Computed values

In-Ga-O in the amorphous phase (In:Ga at. ratio 1:2), O atom (bonded to 2 Ga at 1.80 to 1.82 Å), defect-free, quenched sample 2 | LAK on r²SCAN geometries (remark: such values missed their lab check; a learned potential made the glass) | ¹⁷O quadrupole coupling constant (C_Q): -4.99 MHz
SiMe2Cl2 adsorbed on amorphous SiO2 with 4.1 OH per nm², coverage 0.69 per nm², intact | r²SCAN+rVV10 (remark: this method missed its lab check; one small patch, and a learned potential made the glass; the surface is metastable, as it has a lower form) | energy of adsorption, negative when adsorption is favorable: -0.78 eV
the gas-phase reaction MgCp(NEtMe) → MgCp + NEtMe | r²SCAN-D4//PBE0-D3(BJ) (remark: not checked against measurements) | bond dissociation enthalpy at 298 K: 262.2 kJ mol⁻¹
tantalum trialuminide (Al$_3$Ta) (#139), $\mathrm{N_{i}}$ defect, D022 structure | DFT (PBEsol) (remark: not checked against measurements) | formation energy above that of the most favorable N site, at the Al-rich extreme where the formation energy of a native defect falls to zero: 1.22 eV | formation energy above that of the most favorable N site, at the Ta-rich extreme where the formation energy of a native defect falls to zero: 0.00 eV | formation energy relative to the most stable N site, at the midpoint of the chemical potential range: 0.09 eV
SiFI₃* on the Ni-terminated δ-Ni₂Si(100) surface (axes b < a < c) | optB88-vdW//rev-vdW-DF2 (remark: the same calculation in rev-vdW-DF2 missed its lab check on binding energies) | harmonic Gibbs free energy of adsorption at 10 Pa and 200 °C: -0.46 eV | harmonic Gibbs free energy of adsorption at 10 Pa and 300 °C: -0.18 eV | harmonic Gibbs free energy of adsorption at 10 Pa and 400 °C: 0.08 eV
H_i near the Al$_2$O$_3$/GaN(0001) interface, 2.0 Å into the amorphous Al2O3 from interface 2, the N face, (000-1), of GaN against Al2O3, bonded to 1 O at charge +1, bonded to 2 Al at charge -1 | HSE06 hybrid DFT (remark: one site in one model; its depth differs with its charge) | total spin magnetisation in charge state -1: 0.00 Bohr magnetons | shortest bond length of the H atom, to Al, charge state -1: 1.661 angstrom | net atomic charge on the H atom from IAO population analysis, charge state -1: -0.29 e
amorphous HfO2 with 6.7 F per nm², C atom (bonded to 2 C and N) of intact adsorbed aniline, coverage 0.84 per nm² | r²SCAN ΔSCF on r²SCAN+rVV10 geometries (remark: its lab check passed, but had no case like this; one small patch, and a learned potential made the glass; the surface is metastable, as it has a lower form) | C 1s core-electron binding energy (CEBE) from the adsorbate-free substrate's vacuum level on a scale anchored to one measured line: 292.07 eV
a-Si$_3$N$_4$ surface bearing 4.3 NH$_2$ groups and 4.3 NH groups per nm², reaction [C2H3O2]* + Ru(dmbd)(CO)3 → [C2H3O2]Ru(dmbd)(CO)2* + CO (Ru(dmbd)(CO)3 = tricarbonyl(2,3-dimethylbutadiene)ruthenium) at a full inhibitor layer of acetic acid (bound by AcOH + NH2* → C2H3O2* + NH3; 4.3 per nm²), 1.16 nm² cell, gas at 10 Pa | transition-state theory on ωB97M-V//r²SCAN+rVV10 (remark: not checked against measurements; a spectator ligand has slipped on or left its metal; from a constrained structure, not a true saddle; its edge-sharing tetrahedra may be unusually reactive; one patch of a glass that a learned potential made; the slab has a lower form; the true top may be higher; with estimated vibrations) | log₁₀ of the net reaction rate per surface site (s⁻¹) at 150 °C, side reactions ignored: -17.1 | log₁₀ of the net reaction rate per surface site (s⁻¹) at 250 °C, side reactions ignored: -14.5 | log₁₀ of the net reaction rate per surface site (s⁻¹) at 350 °C, side reactions ignored: -12.8